{"formula": "TaAlN₂", "sg": "P3m1", "xc": "GGA-PBEsol", "length of lattice vector a [Å]": 3.115, "unit-cell edge length c [Å]": 5.605, "density ρ [g/cc]": 8.317, "mean nearest-neighbour distance [Å]": 1.940, "shortest interatomic distance [Å]": 1.888}
{"formula": "PtAgCuAl₉", "sg": "P4mm", "case": "Zn_Al defect (site 9 of 9), sublattice concentration 1/36", "xc": "r²SCAN", "length of lattice vector a [Å]": 2.810, "unit-cell edge length c [Å]": 23.32, "average distance from the dopant site to its 12 nearest neighbors [Å]": 2.828, "relative change in mean atomic volume [%]": -0.282}
{"formula": "La6PtSe3S2", "sg": "P-1", "xc": "r²SCAN", "length of lattice vector a [Å]": 4.205, "b [Å]": 8.598, "unit-cell edge length c [Å]": 9.662}
{"formula": "pyrite-type IrO₂", "case": "As_Ir defect, sublattice concentration 1/16", "xc": "r²SCAN", "length of lattice vector a [Å]": 4.873, "average distance from the dopant site to its 6 nearest neighbors [Å]": 1.909, "relative change in mean atomic volume [%]": -0.471}